DFT results

Q: What does r2SCAN+D3(BJ) give for an ultrathin sheet of CaC12 (P6/mmm) (3L)?
A: The WF is 3.50 eV.

Q: What does AM05 give for the (101) surface of MoNi4 (I4/m) (8.9 Å film)?
A: The WF is 4.28 eV.

Task: estimate the DFT-r2SCAN result for neutral Al on the Y site (Al_{Y}) in Al3RhSc2YSi2 (Amm2) (36-site supercell).
Answer: density of states within about 0.4 eV of the Fermi energy 0.314 states/eV per atom

Q: What does PET-MAD-S 1.6 (machine-learned potential) give for a neutral B vacancy in NiB (Cmcm) (24-atom cell, B-rich)?
A: The ΔEf is -0.05 eV.

Q: What does PET-OMat-S (machine-learned potential) give for a (100) slab of MnCaF6 (C2/m) (11.7-Å-thick slab)?
A: The surface formation energy is 0.28 J/m^2.

Q: What does DFT-HSE06 give for the (010) surface of Sc2WBiO8 (Cmmm) (6.9 Å film)?
A: The density of states within about 0.2 eV of the Fermi energy is 0.121 states/eV per atom.

Q: What does HSE12 give for a (101) slab of SnSr4P (P4/mmm) (4.4-Å-thick slab)?
A: The density of states within about 0.2 eV of the Fermi energy is 0.415 states/eV per atom.

Task: estimate the vdW-DF-cx result for an ultrathin sheet of PtLaI (P-3m1) (1L nanosheet).
Answer: calculated energy gap 1.18 eV